DFT results

r2SCAN gives an O atom (bonded to 3 In; 1.57 Å from the defect) at interstitial H (charge -1; as a hydroxyl; nearest metals Ga at 2.3 Å, In at 2.5 Å, Ga at 2.5 Å, In at 2.6 Å and In at 2.9 Å) in amorphous indium gallium zinc oxide with an atomic ratio of In:Ga:Zn = 3:2:1 (remark: not checked against measurements; a learned potential made the glass; metals trap two of the electrons, and in HSE06 such forms are almost never as stable as charge +1; includes a lasting rearrangement of the glass; without the cell's charged background, about 0.2 eV higher per unit of positive charge; with the core hole its sign may differ) an initial-state O 1s binding-energy shift (relative to its element's mean in the defect-free film) of -0.13 eV and an initial-state O 1s binding-energy shift (relative to the same atom without the defect) of 0.32 eV.